Simulation summary

Q: What does r2SCAN+U give for the iron indium aluminum oxide Fe₆In₇AlO₂₁ [#176]?
A: The bulk modulus is 190 GPa.

Q: What does HSE06 hybrid DFT give for Na₃LaOs₂Si₂O₁₂ [#201]?
A: The density is 6.88 g/cm³ and the energy above competing phases is 148 meV/atom.

Task: estimate the r2SCAN meta-GGA result for the rhodium fluoride Rh₃F₄ [#148] (remark: the magnetic order is undecided).
Answer: largest atomic moment 0.65 μB, magnetisation 0.12 T and lead of parallel spins over the best other order 1 meV per magnetic atom

Q: What does r2SCAN meta-GGA give for the (110) facet of Mn-Fe-Co-Al compound MnFeCo₂Al₃ [#107]?
A: The surface energy is 2.22 J/m2.

Task: estimate the r2SCAN meta-GGA result for Fe3Al2B2 [Cmmm].
Answer: formation energy -0.27 eV/atom

Q: What does r2SCAN+rVV10 give for Ti3Se7 [P-1]?
A: The formation energy is -1.07 eV/atom.

Q: What does PBEsol+DMFT at 600 K with a fixed double counting, paramagnetic give for Cr₆Ga₃CN₂ [#182]?
A: The paramagnet's gap by DMFT is 0.0 eV, the mass enhancement by DMFT is 3.08, the electronic heat capacity coefficient γ by DMFT, per formula unit is 113.1 mJ/(mol K²), the instantaneous local moment by DMFT is 2.46 μB and the lasting local moment by DMFT is 1.51 μB.

Task: estimate the r2SCAN meta-GGA result for BaTeO₂(SO₄) [#4].
Answer: computed band gap 3.21 eV

Task: estimate the r2SCAN meta-GGA result for the calcium copper selenide Ca₂CuSe₃ [#193].
Answer: volume 23.2 Å³/atom

Task: estimate the r2SCAN meta-GGA result for NbV3Cr4Al4 [P4mm].
Answer: volume 14.3 Å³/atom

Q: What does r2SCAN meta-GGA give for the Ta-Ni-Al compound Ta₃Ni₉Al₄ [#221]?
A: The density is 9.67 g/cm³, the energy above competing phases is 80 meV/atom, the cohesive energy is 5.42 eV/atom and the states at Fermi level is 0.61 per eV per atom.

Task: estimate the r2SCAN+rVV10 result for CuIn4O3(OH)9 [P1].
Answer: net magnetic moment 0.00 μB/atom

Task: estimate the a learned potential, harmonic, on a structure that the potential relaxed and DFT didn't result for the scandium nitride Sc₃N [#166].
Answer: lowest optical phonon at Γ (negative if imaginary) by a learned potential 59 cm⁻¹, highest phonon at Γ without the LO shift by a learned potential 529 cm⁻¹, lowest phonon among the waves that double the cell (negative if imaginary) by a learned potential 30 cm⁻¹, most imaginary phonon (negative, or 0 if there is none) by a learned potential 0 cm⁻¹, top of the phonon spectrum by a learned potential 565 cm⁻¹ and mean phonon frequency by a learned potential 278 cm⁻¹

Task: estimate the r2SCAN meta-GGA result for the (331) facet of gamma-copper monobromide [#216] (remark: may be polar).
Answer: surface energy 0.14 J/m2

Task: estimate the r2SCAN+U result for MnNbO3 [P-1].
Answer: largest atomic moment 4.13 μB, magnetisation 0.00 T and lead of parallel spins over the best other order -25 meV per magnetic atom

Task: estimate the HSE06 hybrid DFT result for KMnMoO4F [C2/c].
Answer: computed band gap 4.03 eV